DFT results

[PBEsol] Pt2Si [I4/mmm], +2.4% uniaxial strain along [100]: lattice constant c = 5.909 Å, density = 15.06 g/cm³, mean distance to the nearest neighbour = 2.446 Å, shortest distance from Pt to its first shell of neighbours = 2.446 Å, longest distance from Pt to its first shell of neighbours = 2.980 Å, mean transverse strain = -0.928 % [measured: unstrained Pt2Si (I4/mmm): density = 16.268 g/cm³ (X-ray); unstrained Pt2Si (tetragonal, I4/mmm): a = 3.93, c = 5.91 Å]
[PBE] C2TaTi [R-3m], ε_[1-100] = +2.4%, uniaxial: lattice constant c = 15.16 Å, density = 9.644 g/cm³, mean distance to the nearest neighbour = 2.201 Å, shortest distance from Ti to its first shell of neighbours = 2.196 Å, longest distance from Ti to its first shell of neighbours = 2.230 Å, mean transverse strain = -0.485 %
[PBE] B2Fe2Y [I4/mmm], biaxially strained by -3% in the (100) plane: lattice constant c = 9.149 Å, density = 6.299 g/cm³, mean distance to the nearest neighbour = 2.151 Å, shortest distance from Fe to its first shell of neighbours = 1.973 Å, longest distance from Fe to its first shell of neighbours = 2.024 Å, strain normal to the (100) plane = 1.483 % [measured: unstrained B2Fe2Y (CeAl2Ga2 type, I4/mmm): a = 3.546, c = 9.555 Å]
[rev-vdW-DF2] IPSb4 [P4mm] (remark: doubtful): lattice constant c = 12.05 Å, mean distance to the nearest neighbour = 2.815 Å
[PBE] Co6Fe6NiPt [P4mm], ε_[100] = -1.5%, uniaxial: lattice constant c = 20.44 Å, density = 9.508 g/cm³, mean distance to the nearest neighbour = 2.453 Å, shortest distance from Fe to its first shell of neighbours = 2.406 Å, longest distance from Fe to its first shell of neighbours = 2.482 Å, mean transverse strain = 0.592 %
[PBEsol] As6BGa5 [P3m1], biaxially strained by +1.5% in the (10-10) plane: lattice constant c = 19.59 Å, density = 5.111 g/cm³, mean distance to the nearest neighbour = 2.368 Å, shortest distance from B to its first shell of neighbours = 2.080 Å, longest distance from B to its first shell of neighbours = 2.080 Å, strain normal to the (10-10) plane = -0.999 %
[PBEsol] stannite silver zinc tin sulfide, biaxially strained by +1.6% in the (100) plane: lattice constant c = 12.07 Å, density = 4.895 g/cm³, mean distance to the nearest neighbour = 2.398 Å, shortest distance from Zn to its first shell of neighbours = 2.347 Å, longest distance from Zn to its first shell of neighbours = 2.347 Å, strain normal to the (100) plane = -2.478 % [measured: unstrained Ag2ZnSnS4 (pirquitasite, I-4): density = 4.822 g/cm³ (X-ray density, natural mineral); unstrained Ag2ZnSnS4 (pirquitasite, stannite type, I-42m): a = 5.786, c = 10.829 Å]
[PBE] Ag7CuO4 [R-3m], biaxially strained by -1% in the (10-10) plane: lattice constant c = 14.96 Å, density = 6.879 g/cm³, mean distance to the nearest neighbour = 2.025 Å, shortest distance from Ag to its first shell of neighbours = 2.061 Å, longest distance from Ag to its first shell of neighbours = 2.137 Å, strain normal to the (10-10) plane = 1.742 %